monoclinic SrAl₆HfO₁₂ in C2, monoclinic
functional: HSE06
lattice parameter along the a axis: 10.36 Å
lattice parameter b: 8.888 Å
c: 5.888 Å

cubic CsVN₂ in Fd-3m, cubic, Zr_V, 1 in 8
functional: r²SCAN+rVV10
remark: doubtful
total spin moment per cell: 0.185 Bohr magnetons
largest on-site spin moment: 0.014 Bohr magnetons

tetragonal Sc₂ZnAl₂ in P4/mbm, tetragonal
functional: OFR2
electronic density of states near the Fermi level (within about 0.4 eV): 0.515 states/eV per atom

Y2Ni2Sn in Immm, (010) surface, 5.6 Å film
functional: r²SCAN+rVV10
surface energy: 1.46 J/m2